{"compound": "Gd1 H6 Li1 Rb2", "space_group": "Fm-3m, cubic", "method": "r2SCAN", "magnetization M [μB per atom]": 0.0}
{"compound": "Al1 Cs2 Fe1 O4", "space_group": "F-43m, cubic", "method": "r²SCAN+U", "magnetization M [μB per atom]": 0.0}
{"compound": "Ge4Se3S", "space_group": "R3m", "method": "r²SCAN+rVV10", "magnetization M [μB per atom]": 0.0}
{"compound": "Ni1 Ru2 Sc2 Si1", "space_group": "Cmcm, orthorhombic", "method": "PBEsol", "magnetization M [μB per atom]": 0.0}
{"compound": "Mg1 O3 Se1", "space_group": "C2/c, monoclinic", "method": "r2SCAN", "magnetization M [μB per atom]": 0.0}
{"compound": "Tl2Mg5Te8", "space_group": "I-4m2", "method": "r²SCAN+rVV10", "magnetization M [μB per atom]": 0.0}
{"compound": "Y4ZrSi3", "space_group": "I4/mcm", "method": "r2SCAN", "magnetization M [μB per atom]": 0.5}
{"compound": "Sb1 Ti3 Zn1 Zr3", "space_group": "R3, rhombohedral", "method": "r²SCAN+rVV10", "remark": "the magnetic order is undecided", "magnetization M [μB per atom]": 0.1}
{"compound": "Cu3Au-type Pt3Cd", "method": "r2SCAN", "magnetization M [μB per atom]": 0.0}
{"compound": "Fe3 H2 O12 Si4", "space_group": "P1, triclinic", "method": "r²SCAN+U+rVV10", "remark": "the magnetic order is undecided", "magnetization M [μB per atom]": 0.6}
{"compound": "Na5 O5 Sb1", "space_group": "C2/c, monoclinic", "method": "r2SCAN", "magnetization M [μB per atom]": 0.0}
{"compound": "N10 Pb2 Zr11", "space_group": "P-3m1, trigonal", "method": "r2SCAN", "magnetization M [μB per atom]": 0.0}